First-principles data

r2SCAN with HSE06 band edges gives Sr vacancy in SrO2 (Pnma) (in equilibrium with the phases into which the crystal would decompose) (remark: further charges may be stable) a defect formation energy E^f for a mid-gap Fermi level of 0.07 eV.

r2SCAN gives the (001) surface of SrCa2In2Ge (Cmcm) (ending in In over Ca) an electron work function of 3.6 eV.

r2SCAN+rVV10 predicts that the (001) surface of VOF3 (P21/c) (ending in F over O) has a surface energy of 0.3 J/m².

HSE06 gives the aluminum vacancy in cubic AlAs (remark: v_Al can rearrange into a lower defect; another spin is within 0.1 eV) a total magnetization for charge state q = 0 of 3 Bohr magnetons and a total magnetization for charge state q = -1 of 2 Bohr magnetons.

r2SCAN predicts that the (010) surface of CaMg2Pt (Pnma) (ending in Mg over CaPt) has an electron work function of 3.3 eV.

r2SCAN+rVV10 with HSE06 band edges gives the selenium vacancy in chalcopyrite AgGaSe$_2$ (I-42d, tetragonal) a (+2/0) charge transition level above the VBM of 0.27 eV, a (+2/0) charge transition level below the CBM of 1.17 eV, a (0/−1) charge transition level above the VBM of 1.08 eV and a (0/−1) charge transition level below the CBM of 0.36 eV.

r2SCAN gives the (101) surface of CuSnSbS4 (Imma) (ending in half a plane of Sb over Cu) an electron work function of 4.6 eV.

r2SCAN+rVV10 with HSE06 band edges predicts that Y vacancy in Y2TeSe2 (Immm) has a spectral width of the emission at T = 300 K (e⁻ capture, initial q = -2) of 0.35 eV.

HSE06 gives the (111) LaCu$_2$O$_4$ surface (C2/c, monoclinic) (top layer Cu, then O, from the bulk band edges) an IP of 6.1 eV.

HSE06 predicts that a sulfur substitutional on fluorine in beta-YF$_3$ (4c (0.48, 0.25, 0.91)) (remark: further charges may be stable) has a (+3/+1) charge transition level above the VBM of 2.88 eV, a (+3/+1) charge transition level below the CBM of 7.37 eV, a (+1/0) charge transition level above the VBM of 3.61 eV, a (+1/0) charge transition level below the CBM of 6.64 eV, a (0/−1) charge transition level above the VBM of 5.23 eV and a (0/−1) charge transition level below the CBM of 5.01 eV.

HSE06 gives the (010) surface of MgSe2O5 (Pbcn) (ending in 2 O over 2 Se and MgO3, from the bulk band edges) an electron affinity of 2.7 eV.

r2SCAN gives the (111) β-Mn-type Mo$_3$Al$_2$C surface (top layer Al, then Mo$_3$C and, on the other side, top layer 3 Al, then 3 Mo) an avg. surface energy γ$_s$ of 2.32 J/m² and an average tensile surface stress (τ$_{11}$ + τ$_{22}$)/2 of 2.8 N/m.

r2SCAN predicts that the (011) CuRhSiS$_4$ surface (Imma, orthorhombic) (top layer a half-occupied layer of Rh, then Cu, from the bulk band edges) has an IP of 4.8 eV.

HSE06 predicts that the (100) surface of RuIn3 (P42/mnm) (ending in half a plane of In over RuIn2, from the bulk band edges) has an IP of 4.1 eV.

HSE06 predicts that a tungsten substitutional on gallium in β-Ga$_2$O$_3$ (C2/m, monoclinic) (on the 4i (0.34, 0, 0.19) site) has a (+3/+2) charge transition level above the VBM of 1.71 eV, a (+3/+2) charge transition level below the CBM of 2.50 eV, a (+2/+1) charge transition level above the VBM of 2.84 eV, a (+2/+1) charge transition level below the CBM of 1.37 eV, a (+1/0) charge transition level above the VBM of 3.91 eV and a (+1/0) charge transition level below the CBM of 0.30 eV.

r2SCAN predicts that the (10-10) Ba$_5$Al$_5$Si surface (P-6m2, hexagonal) (top layer a half-occupied layer of Ba, then Al) has an electron work function of 2.1 eV.